DFT results

* PbCsAs in R3m, (010) surface plane, 19.6 Å thick layer: DFT-HSE06 surface energy γ 0.29 J/m2
* PtNiO2 in R-3m, (11-20) surface, 8.5 Å film: DFT-PBEsol (remark: not the ground state) surface energy γ 1.36 J/m2
* Al<sub>2</sub>In<sub>3</sub>P<sub>4</sub>As in Imm2, (010) surface plane, 6.1 Å thick layer: PET-OMat-S (machine-learned potential) surface energy γ 0.70 J/m2
* AlAg<sub>2</sub>Ba in R-3m, (11-20) surface plane, 11.4 Å thick layer: optB88-vdW (remark: doubtful: it includes the strain energy of another functional's geometry) surface energy γ 0.80 J/m2
* RuTi<sub>3</sub>Zr<sub>2</sub>N<sub>6</sub> in C2/m, (010) surface plane, 13.8 Å thick layer: r²SCAN+D3(BJ) surface energy γ 2.99 J/m2
* ScNbC2 in P63/mmc, (11-20) surface, 4.8 Å film: HSE03 (remark: doubtful: it includes the strain energy of another functional's geometry) surface energy γ 2.88 J/m2
* Ni<sub>8</sub>N in Fm-3m, (111) surface plane, 16.4 Å thick layer: DFT-HSE06 (remark: doubtful: it includes the strain energy of another functional's geometry) surface energy γ 0.60 J/m2
* CdZn2S3 in R3m, (11-20) surface, 5.8 Å film: BLYP (remark: doubtful: it includes the strain energy of another functional's geometry) surface energy γ 0.36 J/m2
* Zn<sub>4</sub>Cu<sub>5</sub>Ag in P4/mmm, (110) surface plane, 4.2 Å thick layer: DFT-PBEsol (remark: doubtful: the cells may differ in a second way, such as a distortion that only some of them made, so their differences needn't come from the stated change) surface energy γ 1.27 J/m2
* CoW in R-3m, (10-10) surface plane, 6.2 Å thick layer: r²SCAN+rVV10 (remark: doubtful: it includes the strain energy of another functional's geometry) surface energy γ 3.08 J/m2
* Co<sub>2</sub>RuTa in I4/mmm, (100) surface plane, 7.4 Å thick layer: MACE-MPA-0 (machine-learned potential) surface energy γ 2.51 J/m2
* BaMgO2 in Pnma, (001) surface, 6.0 Å film: rigid-ion Morse (force field) surface energy γ 1.05 J/m2
* Al<sub>3</sub>Zr<sub>2</sub> in P4/m, (110) surface plane, 9.4 Å thick layer: DFT-PBEsol surface energy γ 2.27 J/m2
* Ag5Al4 in I4/mmm, (100) surface, 8.7 Å film: PET-OMat-S (machine-learned potential) surface energy γ 0.92 J/m2
* Zr<sub>2</sub>ScP in Cmcm, (010) surface plane, 10.4 Å thick layer: DFT-HSE06 (remark: doubtful: it includes the strain energy of another functional's geometry) surface energy γ 1.57 J/m2
* Ga<sub>2</sub>TiF<sub>8</sub> in C2/m, (010) surface plane, 10.3 Å thick layer: DFT-r2SCAN surface energy γ 0.41 J/m2
* PbMgF<sub>6</sub> in R-3, (11-20) surface plane, 8.0 Å thick layer: r²SCAN+SOC (remark: doubtful: it includes the strain energy of another functional's geometry) surface energy γ 0.73 J/m2
* In<sub>2</sub>Mg<sub>5</sub>Sr in Immm, (010) surface plane, 8.7 Å thick layer: TM (remark: doubtful: it includes the strain energy of another functional's geometry) surface energy γ 0.74 J/m2
* Zn<sub>4</sub>Rh<sub>2</sub>Mg<sub>3</sub> in C2/m, (100) surface plane, 12.5 Å thick layer: BLYP (remark: doubtful: it includes the strain energy of another functional's geometry) surface energy γ 1.13 J/m2
* BiSrBaAt in R3m, (11-20) surface plane, 10.0 Å thick layer: DFT-PBEsol surface energy γ 0.49 J/m2
* Ni3Cu in R-3m, (11-20) surface, 3.7 Å film: DFT-HSE06 (remark: doubtful: it includes the strain energy of another functional's geometry) surface energy γ 1.67 J/m2
* NiSbAs in Pmn21, (100) surface, 9.3 Å film: HSE03+SOC (remark: doubtful: it includes the strain energy of another functional's geometry) surface energy γ 0.99 J/m2
* CaMgYZn in F-43m, (110) surface, 7.8 Å film: r²SCAN+SOC surface energy γ 0.85 J/m2
* AuLiS<sub>2</sub> in C2/m, (010) surface plane, 12.4 Å thick layer: DFT-HSE06 surface energy γ 0.82 J/m2
* AlCo<sub>8</sub> in I4/mmm, (110) surface plane, 10.5 Å thick layer: DFT-r2SCAN surface energy γ 2.54 J/m2
* LaTaGe in P4/nmm, (100) surface, 6.1 Å film: MACE-MPA-0 (machine-learned potential) surface energy γ 1.34 J/m2
* PuRu in Pm-3m, (110) surface, 9.4 Å film: WC (remark: doubtful: it includes the strain energy of another functional's geometry) surface energy γ 1.30 J/m2
* InYSe<sub>3</sub> in P2<sub>1</sub>/m, (010) surface plane, 6.2 Å thick layer: DFT-HSE06 surface energy γ 0.53 J/m2
* ZnCd<sub>3</sub>S<sub>3</sub>Se in Cm, (010) surface plane, 6.1 Å thick layer: optB88-vdW (remark: doubtful: it includes the strain energy of another functional's geometry) surface energy γ 0.48 J/m2
* WNbTa<sub>2</sub>C<sub>4</sub> in R3m, (11-20) surface plane, 6.2 Å thick layer: PET-OMAD-S (machine-learned potential) surface energy γ 3.10 J/m2
* Zn<sub>3</sub>Be<sub>2</sub>Se<sub>5</sub> in R3m, (11-20) surface plane, 3.8 Å thick layer: sX-LDA (remark: doubtful: it includes the strain energy of another functional's geometry) surface energy γ 0.39 J/m2
* GdOCl (gadolinium oxide chloride) in P4/nmm, (100) surface plane, 9.7 Å thick layer: DFT-r2SCAN surface energy γ 0.88 J/m2